Calculated properties

RPBE run on strontium gold arsenide (SrAuAs) (space group P6_3/mmc), ε_biax = +3% in the (10-10) plane (remark: doubtful: the k-mesh, or the interpolation on it, may be too coarse) finished: lowest Γ-point phonon frequency excluding acoustic modes (imaginary reported as negative) = 37.46 cm^-1
GFN1-xTB (tight binding) run on WS2, sheet, +1.5% biaxial strain in its plane finished: lowest Γ-point phonon frequency excluding acoustic modes (imaginary reported as negative) = 302.6 cm^-1
PET-OMat-S (machine-learned potential) run on ordered Ge1.5Sn1.5C (space group R3m) finished: lowest Γ-point phonon frequency excluding acoustic modes (imaginary reported as negative) = 25.23 cm^-1
DFT (PBEsol) run on hcp Pt (space group P6_3/mmc), ε_biax = +1.5% in the (0001) plane finished: lowest Γ-point phonon frequency excluding acoustic modes (imaginary reported as negative) = 23.36 cm^-1
DFT (PBEsol) run on calcite-type AlBO3 (space group R-3c), -1.5% biaxial strain in the (0001) plane finished: lowest Γ-point phonon frequency excluding acoustic modes (imaginary reported as negative) = 312.0 cm^-1, relative permittivity εr (electronic contribution, averaged over directions) = 3.231, long-wavelength index of refraction (isotropic average) = 1.797, signed birefringence (nε − nω) = -0.069
PET-OMat-S (machine-learned potential) run on iridium platinum nickel silicide (IrPtNi6Si8) (space group Pm) finished: lowest Γ-point phonon frequency excluding acoustic modes (imaginary reported as negative) = 74.07 cm^-1
DFT (PBEsol) run on rubidium yttrium sulfide (RbYS2) (space group R-3m) finished: lowest Γ-point phonon frequency excluding acoustic modes (imaginary reported as negative) = 78.32 cm^-1
MACE-MPA-0 (machine-learned potential) run on Ti4Al3C6 (space group P63/mmc) finished: lowest Γ-point phonon frequency excluding acoustic modes (imaginary reported as negative) = 53.03 cm^-1
rigid-ion Morse (force field) run on CaSrGe2O6 (space group P4/mmm) finished: lowest Γ-point phonon frequency excluding acoustic modes (imaginary reported as negative) = 144.5 cm^-1
PET-OMat-S (machine-learned potential) run on hafnium nickel silicide (Hf3NiSi4) (space group Pm) finished: lowest Γ-point phonon frequency excluding acoustic modes (imaginary reported as negative) = 88.09 cm^-1
DFT (LDA) run on ZnCdSSe (space group P3m1) finished: lowest Γ-point phonon frequency excluding acoustic modes (imaginary reported as negative) = 44.07 cm^-1
DFT (PBEsol) run on MgS (space group P63mc) finished: lowest Γ-point phonon frequency excluding acoustic modes (imaginary reported as negative) = 60.04 cm^-1, relative permittivity εr (electronic contribution, averaged over directions) = 4.143, long-wavelength index of refraction (isotropic average) = 2.035, signed birefringence (nε − nω) = 0.013 [measured: MgS (Fm-3m): refractive index 2.271 (at 589 nm, 298 K); MgS (rock-salt, Fm-3m): electronic permittivity 5.11]
MACE-MPA-0 (machine-learned potential) run on Mg3Sb2P4 (space group P-43m), +3.6% biaxial strain in the (001) plane, other dimensions held finished: lowest Γ-point phonon frequency excluding acoustic modes (imaginary reported as negative) = 89.18 cm^-1
DFT (PBEsol) run on GaInPSb (space group P3m1), in the InGaAsSb lattice finished: lowest Γ-point phonon frequency excluding acoustic modes (imaginary reported as negative) = 47.11 cm^-1
MACE-MPA-0 (machine-learned potential) run on scandium niobium carbide (ScNbC2) (space group P4/mmm) finished: lowest Γ-point phonon frequency excluding acoustic modes (imaginary reported as negative) = 155.1 cm^-1
DFT (PBEsol) run on Cu-Ir compound CuIr (space group P4/mmm) finished: lowest Γ-point phonon frequency excluding acoustic modes (imaginary reported as negative) = 172.6 cm^-1
SevenNet-l3i5 (machine-learned potential) run on titanium palladium silicide (TiPdSi4) (space group Amm2) finished: lowest Γ-point phonon frequency excluding acoustic modes (imaginary reported as negative) = -29.56 cm^-1
bond-order (force field) run on ZB GaAs, +3% uniaxial deformation along [110] finished: lowest Γ-point phonon frequency excluding acoustic modes (imaginary reported as negative) = 299.7 cm^-1
PET-OMat-S (machine-learned potential) run on titanium molybdenum aluminum carbide (Ti3Mo3Al2C4) (space group P3m1) finished: lowest Γ-point phonon frequency excluding acoustic modes (imaginary reported as negative) = 65.18 cm^-1
MACE-MPA-0 (machine-learned potential) run on Li-Ca-Mg compound LiCaMg2 (space group P4/mmm), +3.6% biaxial strain parallel to (001), zero out-of-plane strain finished: lowest Γ-point phonon frequency excluding acoustic modes (imaginary reported as negative) = 127.3 cm^-1
DFT (PBEsol) run on spinel Ga2CdO4, ε_biax = +1% in the (001) plane finished: lowest Γ-point phonon frequency excluding acoustic modes (imaginary reported as negative) = 125.9 cm^-1, relative permittivity εr (electronic contribution, averaged over directions) = 4.622, long-wavelength index of refraction (isotropic average) = 2.150
DFT (PBE) run on Ru-Ir compound RuIr (space group P-6m2), ε_biax = -2.4% in the (0001) plane finished: lowest Γ-point phonon frequency excluding acoustic modes (imaginary reported as negative) = 155.0 cm^-1
PET-MAD-S 1.6 (machine-learned potential) run on barium aluminum silicide (BaAlSi) (space group P-6m2) finished: lowest Γ-point phonon frequency excluding acoustic modes (imaginary reported as negative) = 127.5 cm^-1
PET-OMat-S (machine-learned potential) run on SrBaRu2O6 (space group Fm-3m) finished: lowest Γ-point phonon frequency excluding acoustic modes (imaginary reported as negative) = -139.3 cm^-1
DFT (PBE) run on HgZnSeTe (space group Pmm2), ε_biax = -0.5% in the (100) plane finished: lowest Γ-point phonon frequency excluding acoustic modes (imaginary reported as negative) = 33.76 cm^-1
PET-OMat-S (machine-learned potential) run on hcp Co (space group P6_3/mmc), ε_biax = -0.8% in the (0001) plane finished: lowest Γ-point phonon frequency excluding acoustic modes (imaginary reported as negative) = 156.8 cm^-1
PET-OMAD-S (machine-learned potential) run on Ag-Cu-Pb compound Ag2CuPb (space group Pmn2_1) finished: lowest Γ-point phonon frequency excluding acoustic modes (imaginary reported as negative) = 43.00 cm^-1
PBE+D3(BJ)-ATM run on δ-TiN, +1.5% biaxial strain parallel to (001), zero out-of-plane strain finished: lowest Γ-point phonon frequency excluding acoustic modes (imaginary reported as negative) = 483.4 cm^-1
PET-OMat-S (machine-learned potential) run on WMoS4, sheet finished: lowest Γ-point phonon frequency excluding acoustic modes (imaginary reported as negative) = 142.0 cm^-1
PBE+D3(BJ) run on ordered In0.25Ga0.75S (space group P3m1) finished: lowest Γ-point phonon frequency excluding acoustic modes (imaginary reported as negative) = 23.05 cm^-1
MACE-MPA-0 (machine-learned potential) run on tin cadmium zinc oxide (SnCdZn2O4) (space group Pm) finished: lowest Γ-point phonon frequency excluding acoustic modes (imaginary reported as negative) = 57.50 cm^-1
PET-OMat-S (machine-learned potential) run on Ta3Te5Se (space group Cm) finished: lowest Γ-point phonon frequency excluding acoustic modes (imaginary reported as negative) = 59.04 cm^-1